compound	space group	system	method	result
wurtzite GaN	P63mc	F on N's site next to F on N's site, charge 0, atom: Ga with 1 F at 1.91 Å, 2 N at 1.95 Å and 1 Ga at 2.45 Å, 1.9 Å from the defect	r²SCAN	QTAIM atomic charge of Ga in the ground state 1.06 e; Ga Bader charge variation ΔQ with respect to the perfect lattice -0.55 e
InGaZnO4	P2/m, monoclinic	Li_Zn-W_In complex, Ga and Zn ordered in rows, charge +2, on the In site with 6 O at 2.15 to 2.21 Å	r²SCAN	Bader effective charge of an individual Ga atom at a distance of 4.6 Å from the defect center 1.94 e; Bader effective charge of an individual Ga atom at a distance of 4.9 Å from the defect center 1.90 e
CuAu-I ordered InGaAs2	-	point defect Zn_Ga, In and Ga in alternate (001) planes (the real alloy is mostly random), charge -1, atom: Ga with 4 As at 2.44 to 2.49 Å, 4.2 Å from the defect	r²SCAN	QTAIM atomic charge of Ga in the ground state 0.68 e; Ga Bader charge variation ΔQ with respect to the perfect lattice 0.00 e
β-Ga2O3	-	N_O-N_O complex, charge 0, on the O site with 3 Ga at 1.84 to 1.94 Å, atom: Ga with 3 O at 1.84 to 1.87 Å and 1 N at 1.94 Å, 1.9 Å from the defect	r²SCAN	QTAIM atomic charge of Ga in the ground state 1.83 e; Ga Bader charge variation ΔQ with respect to the perfect lattice -0.08 e